Formula & Symmetry & Functional & G-modulus [GPa] & E-modulus [GPa] \\
\hline
K2 Sn1 Te5 & I4/mcm & r2SCAN+rVV10 & 13 & 33 \\
FeRuIrGe & P21/m & DFT (r2SCAN) & 91 & 243 \\
Th16Au15In16 & I-43m & DFT (r2SCAN) & 36 & 97 \\
Ni1 O3 Pt1 & R-3 & r2SCAN+U & 79 & 210 \\
ScZr11N16 & Cm & DFT (r2SCAN) & 106 & 268 \\
B6 Mg2 Na1 Sc2 & P-6m2 & r2SCAN+rVV10 & 56 & 140 \\
As2 H7 Si2 & P-1 & DFT (r2SCAN) & 3 & 7 \\
Al1 Cu3 Hf5 Ir2 Sn4 & C2 & DFT (r2SCAN) & 73 & 186 \\